{"compound": "CaF2", "space_group": "Fm-3m", "measured": "shear modulus 42.74 GPa (fluorite, 298 K, Hill average of single-crystal constants, pulse ultrasonic), Young's modulus 111 GPa (polycrystal, coarse-grained), C11 164.2 GPa (single crystal, 298 K), C12 44.8 GPa (fluorite, single crystal, 298 K), C44 33.7 GPa (single crystal, 298 K, adiabatic), Poisson's ratio 0.29 (fluorite, isotropic polycrystal average)", "method": "DFT (r2SCAN)", "modulus of rigidity (Hill average) [GPa]": 44.74, "modulus of elasticity (Hill average) [GPa]": 115.3, "elastic stiffness constant C11 [GPa]": 171.2, "elastic stiffness constant C12 [GPa]": 50.65, "elastic stiffness constant C44 [GPa]": 36.61, "ν_VRH": 0.288}